[DFT-LDA] Sn₄FeMn [I422, #97] (remark: doubtful: it includes the strain energy of another functional's geometry): enthalpy of formation = 0.0 eV per atom
[HSE] WTa₂ZrC₄ [R3m, #160], (112̄0) face, slab thickness = 6.3 Å: near-Fermi-level density of states (DOS, window half-width ≈ 0.2 eV) = 0.308 states/eV per atom
[HSE03] RhAg2Zn3 [P4/mmm]: V/N = 15 Å3/atom
[DFT-LDA] ordered In₀.₇₅Ga₀.₂₅Se₀.₇₅S₀.₂₅, two-dimensional crystal: electron affinity = 4.8 eV
[SevenNet-l3i5 (machine-learned potential)] CdSiSbAs [I2₁2₁2₁, #24]: enthalpy of formation = 0.0 eV per atom
[MACE-MPA-0 (machine-learned potential)] Hf2MnCo3 [P63/mmc], Zr substituting for Hf, 1 in 12 (remark: not the ground state): energy of substitution = 0.2 eV
[MACE-MPA-0 (machine-learned potential)] LiSmTe2 [R-3m]: V/N = 30 Å3/atom
[HSE12s] Ra₂Si [Fm3̄m, #225], (110) face, slab thickness = 11.4 Å (remark: doubtful: it includes the strain energy of another functional's geometry): γ_surf = 0.4 J/m^2